1T-NbS$_{2}$, +1% [11$\bar{2}$0] uniaxial strain; rev-vdW-DF2; atomic volume 19.0 A^3/atom